Q: What does HSE06 give for a complex of substitutional vanadium on the Si site and a Si-site vacancy in 4H-silicon carbide (4H, charge state -1, S = 1, Si(h) and Si(k) sites, approx. Cs symmetry) (remark: such values missed their lab check; not corrected for spin contamination; values under 150 MHz may be the supercell's)?
A: The ZFS parameter D (spin-spin only) is 1967 MHz and the magnitude of the transverse zero-field splitting from dipolar spin-spin coupling alone is 123 MHz.

Task: estimate the HSE06 result for an Al_Ge-P_Ge pair in quartz-type germanium dioxide (charge +1, spin 1/2, about C1 symmetry, nucleus: P with 4 O at 1.52 to 1.55 Å, part of the defect, 4.12 Å from the atom with the most spin) (remark: HSE06, which gave the structure, may spread the hole too far; the isotropic part lacks core polarization).
Answer: smallest-magnitude principal value of the ³¹P hyperfine tensor 0.21 MHz, median-magnitude eigenvalue of A(³¹P) -0.85 MHz and largest-magnitude principal value of the ³¹P hyperfine tensor -1.07 MHz

Q: What does HSE06 give for Hg on Si's site in zinc-blende SiGe (space group F-43m) (an ordered alloy, charge -1, spin 1/2, about Cs symmetry, nucleus: Si with 4 Ge at 2.40 Å, 5.97 Å from the atom with the most spin, mean of 2 alike) (remark: sensitive to the k-mesh; the isotropic part lacks core polarization)?
A: The smallest-magnitude principal value of the ²⁹Si hyperfine tensor is -6.03 MHz, the ²⁹Si A-tensor principal component of second-largest magnitude is -6.36 MHz and the ²⁹Si principal hyperfine coupling constant of largest magnitude is -12.7 MHz.

Task: estimate the r2SCAN-D4/SMD//B3LYP-D4 result for the aqueous cleavage of the Ti-N bond of Ti(OOH)(OH)2-NHTi(OH)3 (a cluster model of titanium nitride in peroxide) by HF (3 further explicit waters, etchant at 1 mol/L, a path on which the metal first binds the new group) (remark: this method missed its lab check; includes the metal's uptake of water; the metal may hold too few waters; forms with a further bridge, which can be much lower, were left out).
Answer: Gibbs free energy of association of the separated reactants into the reactant complex at 25 °C -18.0 kJ/mol, relative Gibbs energy of TS1 (Ti-F formation, 25 °C, separated reactants taken as zero) -3.7 kJ/mol, ΔG(INT) relative to isolated reactants (bond unbroken, new metal-bound group other than H₂O, T = 25 °C) -27.8 kJ/mol, G_rel(TS2) at 25 °C (Ti–N bond rupture, isolated reactants = 0) -22.9 kJ/mol and Gibbs free energy of the product complex relative to the separated reactants at 25 °C -121.8 kJ/mol